Crystal, Symmetry, Theory, Remark, Result
tetragonal Cu2CdSiTe4(001)/orthorhombic MoO3(100) heterojunction, -, r2SCAN+rVV10 with HSE06 band edges, -, Ev(film) - Ev(substrate) 2.73 eV; Ec(film) - Ec(substrate) 0.670 eV
tetragonal CaWO4(001)/hexagonal Li3As(0001) heterojunction, -, r2SCAN+rVV10 with HSE06 band edges, -, Ev(film) - Ev(substrate) -4.92 eV; Ec(film) - Ec(substrate) -0.420 eV
Ga2Sr3O6, I4/mmm, r2SCAN, -, ε∞ (r2SCAN) 3.79
La-terminated La2SiO5(010) covered by Pt(111), -, r2SCAN+rVV10, -, interfacial spacing d 2.34 Å
Fm-3m LaP(100) on R-3m NaTlO2(10-14), -, r2SCAN+rVV10 with HSE06 band edges, -, Ev(film) - Ev(substrate) 2.54 eV; Ec(film) - Ec(substrate) 0.792 eV
tetragonal Ti5Si4(100) deposited on rhombohedral InSe(0001), -, r2SCAN+rVV10, this method failed a lab check: work of separation, work of separation 1.41 J/m²
Ga3Co4Ti, I4/mmm, r2SCAN, -, mean atomic volume 12.0 Å3/atom
hexagonal WN(0001) deposited on monoclinic ZrMo2O8(20-1), -, r2SCAN+rVV10, -, shortest interatomic distance across the interface 1.90 Å; interface dipole (ID) 0.0436 eV
tetragonal Zn3P2(101) deposited on rhombohedral KHoS2(0001), -, r2SCAN+rVV10, -, work of separation 0.505 J/m²; shortest interatomic distance across the interface 2.26 Å; interface dipole (ID) 2.56 eV
rhombohedral CaGa2As2(10-14) deposited on cubic BN(110), -, r2SCAN+rVV10, -, work of separation 0.457 J/m²; shortest interatomic distance across the interface 2.70 Å; interface dipole (ID) -0.0777 eV
hexagonal MgMoN2(0001) with a cubic Al(111) overlayer, -, r2SCAN+rVV10 with HSE06 band edges, this method failed a lab check: a barrier's change between two metals on one substrate, ΦBn 1.47 eV; ΦBp -0.195 eV
"tetragonal ZnSnAs2(100) deposited on cubic InP(100), coincidence cell 2", -, r2SCAN+rVV10, -, work of separation 1.98 J/m²; shortest interatomic distance across the interface 2.36 Å; interface dipole (ID) -0.196 eV
HgCdS (Hg fraction 0.0625)/HgZnSe (Hg fraction 0.375) heterojunction grown on Hg0.0625Cd0.9375S(001), -, HSE06 + spin-orbit coupling, -, Ec(second layer) - Ec(first layer) -0.127 eV; Ev(first layer) - Ev(second layer) -0.738 eV; calculated energy gap of the first layer 1.98 eV; calculated energy gap of the second layer 1.11 eV
MgHgSe2, I-42d, "r2SCAN, without spin-orbit coupling, at 300 K", -, DOS effective mass of electrons mde 0.14 m0; DOS effective mass md* for holes 1.73 m0
hexagonal InN(10-10) deposited on tetragonal SmSF(001), -, r2SCAN+rVV10, -, work of separation 0.871 J/m²; shortest interatomic distance across the interface 2.44 Å; interface dipole (ID) -1.69 eV
YVO4(110) covered by Ni(111), -, r2SCAN+rVV10, this method failed a lab check: a work of adhesion's change between two substrates, work of separation 1.11 J/m²; W_adh (upper limit 2 × metal surface energy) 1.11 J/m²; contact angle 123 deg
cubic ScN(100) deposited on cubic C(100), -, r2SCAN+rVV10, -, work of separation 1.19 J/m²; shortest interatomic distance across the interface 1.50 Å; interface dipole (ID) -2.06 eV
Ge/SiGe (Ge fraction 0.875) heterojunction grown on Ge(001), -, HSE06 + spin-orbit coupling, -, Ec(second layer) - Ec(first layer) 0.0164 eV; Ev(first layer) - Ev(second layer) 0.0793 eV; calculated energy gap of the first layer 0.716 eV; calculated energy gap of the second layer 0.811 eV
MgPSe3 on InSe, -, HSE06 with r2SCAN's spin-orbit shift, -, calculated energy gap of the bottom layer 2.39 eV; calculated energy gap of the top layer 3.04 eV
R3m NiS(11-20) on Im-3m W(110), -, r2SCAN+rVV10, -, work of separation 3.65 J/m²; shortest interatomic distance across the interface 2.42 Å; contact potential difference (CPD) 0.801 eV
TiN(001) on In2O3(11−20) (corundum structure), -, r2SCAN+rVV10, -, interfacial spacing d 1.87 Å
tetragonal Sn(101) deposited on tetragonal Nb5Se4(110), -, r2SCAN+rVV10, -, work of separation 0.953 J/m²; shortest interatomic distance across the interface 3.01 Å; contact potential difference (CPD) 0.701 eV
orthorhombic P2O5(100)/cubic RbI(100) heterojunction, -, r2SCAN+rVV10 with HSE06 band edges, -, Ev(film) - Ev(substrate) -5.03 eV; Ec(film) - Ec(substrate) -2.02 eV
ThO2(110) covered by Ir(111), -, r2SCAN+rVV10 with HSE06 band edges, -, ΦBn 3.51 eV